Simulation summary

Calculations on R-3m As(0001) on I4/mmm In(101) with r2SCAN+rVV10 yield an interface separation energy of 0.58 J/m^2, a d_min (film–substrate) of 2.97 Å and a work function of As minus that of In of 0.43 eV.
With r2SCAN+rVV10, we obtain for P63mc CdSe(10-10) on C2/c SrGeO3(10-1) an interface separation energy of 0.51 J/m^2, a d_min (film–substrate) of 2.19 Å and a potential step due to the interface dipole of 0.24 eV.
Calculations on Ta(110) deposited on Al-terminated LiAlO₂(101) (γ-LiAlO2 type) with r2SCAN+rVV10 (remark: this method failed a lab check: a work of adhesion's change between two substrates) yield a work of interfacial separation per unit area of 2.24 J/m^2, a work of adhesion W_ad (at most 2γ_metal) of 2.24 J/m^2 and a wetting angle θ of 102 deg.
Calculations on a SmRh(110) [Pm3̄m]/ZnTe(110) [F4̄3m] junction with r2SCAN+rVV10 (remark: this method failed a lab check: work of separation) yield an interface separation energy of 1.68 J/m^2.